According to PBE, InGaSc2Al4O12 in P-1 has a hole mass (harmonic mean over directions) of 1.280 m_e, a shear modulus (Hill average) of 65.01 GPa, a Young's modulus (Hill average) of 168.9 GPa and a highest zone-centre vibration of the computed cell of 767.4 cm⁻¹.
At the PBE level, ScAlO3 in R-3 shows a hole mass (harmonic mean over directions) of 2.034 m_e.
At the PBE+D3(BJ) level, a two-dimensional crystal of Sn$_3$GeSe$_8$ in P$\bar{3}$m1 (2L) (remark: doubtful: the gap is so narrow that the bands may be inverted) shows a hole mass (harmonic mean over directions) of 0.341 m_e.
According to PBEsol, BaSr2TiMoO8 in R3m (remark: doubtful) has a hole mass (harmonic mean over directions) of 1.562 m_e.
At the PBEsol level, GaAl$_2$ScO$_6$ in R3 (remark: doubtful) shows a hole mass (harmonic mean over directions) of 1.074 m_e.
According to r²SCAN+D3(BJ), a two-dimensional crystal of δ-GaSe (1L nanosheet) has a hole mass (harmonic mean over directions) of 2.932 m_e.
At the PBE level, Al$_2$In$_3$As$_4$P in Imm2 shows a hole mass (harmonic mean over directions) of 0.096 m_e and an energy of mixing from In3Al2As5 and In3Al2P5 in the Imm2 structure of 7.225 meV/atom.
At the PBE+D3 level, a two-dimensional crystal of CdCaI$_4$ in P2/m (3L) shows a hole mass (harmonic mean over directions) of 0.804 m_e.
According to r2SCAN, a two-dimensional crystal of Sn$_2$HfS$_6$ in C2/m (1L nanosheet) has a hole mass (harmonic mean over directions) of 0.396 m_e.
At the PBE level, Sn4S6TeSe in R3m shows a hole mass (harmonic mean over directions) of 0.947 m_e and an energy of mixing from Sn2S3Se and Sn2S3Te in the R-3m structure of 3.192 meV/atom.
At the LDA level, a two-dimensional crystal of As$_4$Se$_3$S$_3$ shows a hole mass (harmonic mean over directions) of 0.545 m_e.
At the LDA level, SnHfGe$_2$Si$_4$O$_{16}$ in C2 shows a hole mass (harmonic mean over directions) of 3.323 m_e.
According to PBE+D3(BJ), a two-dimensional crystal of PtS$_2$ in P$\bar{3}$m1 (1L nanosheet) (remark: doubtful) has a hole mass (harmonic mean over directions) of 0.786 m_e.
At the LDA level, a two-dimensional crystal of SnPS$_3$ in R$\bar{3}$ (2L) shows a hole mass (harmonic mean over directions) of 0.486 m_e.
According to PBEsol, InGaScAlO6 in Cm (remark: doubtful) has a hole mass (harmonic mean over directions) of 2.741 m_e.
According to PBE, Ga$_2$AlIn$_3$N$_6$ in Cm has a hole mass (harmonic mean over directions) of 0.289 m_e.